Computed values

Within HISS, interstitial H near the interface of amorphous SiO2 on β-Ga2O3(-201) (5.2 Å into the β-Ga2O3 from interface 1, bonded to 1 O at charge +1, bonded to 1 Ga at charge -1) (remark: one site in one model; its depth differs with its charge; the same calculation in HSE06 missed its lab check) is found to have a (+1/-1) defect level above EV of β-Ga2O3 of 4.76 eV. an O vacancy near the interface of amorphous Al2O3 on β-Ga2O3(-201) (1.0 Å into the amorphous Al2O3 from interface 2) was studied in r2SCAN meta-GGA (remark: one site in one model; one charge is only metastable; a lower structure may be missing; the same calculation in HSE06 missed its lab check), where its (+2/+1) defect level above EV of β-Ga2O3 equals 4.06 eV and its (+2/0) defect level above EV of β-Ga2O3 equals 3.65 eV.